Computed values

Task: estimate the PBEsol ΔSCF on HSE06 geometries result for a Zr atom (bonded to 6 O at 2.13 to 2.74 Å; 1.7 Å from the defect's centre; 3.8 Å into the orthorhombic Hf0.5Zr0.5O2 from the interface) at an O vacancy (charge -2; 3.0 Å into the orthorhombic Hf0.5Zr0.5O2 from the interface) in a stack of Hf0.5Zr0.5O2 (orthorhombic, (100) orientation) on SiO2 (amorphous) (remark: atoms' shifts narrowly missed their lab check; one small model of the interface; the alloy is an ordered stand-in).
Answer: core-level Zr 3d binding-energy shift (relative to the same atom without the defect) -2.01 eV, initial-state part of the Zr 3d shift (relative to the same atom without the defect) -1.03 eV and final-state (screening) part of the Zr 3d shift (relative to the same atom without the defect) -0.98 eV